Calculated properties

According to r2SCAN+rVV10, the Pnma LaInO₃ (100)/I4̄2d CuGaSe₂ (110) interface has an ideal work of separation (W_sep) of 1.10 J/m2, a shortest film–substrate distance of 1.89 Å and a dipole-induced potential shift at the interface of -1.06 eV.

According to r2SCAN+rVV10, the Fd3̄m Ge (100)/Imma MgB₇ (010) interface has an ideal work of separation (W_sep) of 2.15 J/m2, a shortest film–substrate distance of 2.09 Å and a dipole-induced potential shift at the interface of 0.950 eV.

At the r2SCAN+rVV10 level, the Fm3̄m ThSe (100)/P2₁/c Pb₂O₃ (101̄) interface (remark: this method failed a lab check: work of separation) shows an ideal work of separation (W_sep) of 3.63 J/m2.

According to r2SCAN+rVV10, the Pm3̄m TiRu (100)/Cmce Ba₂PdF₆ (100) interface (remark: this method failed a lab check: work of separation) has an ideal work of separation (W_sep) of 1.57 J/m2.